{"compound": "BrCdCl2Cs", "space_group": "P4/mmm, No. 123", "method": "GGA-PBEsol", "calculated smallest direct gap [eV]": 1.761}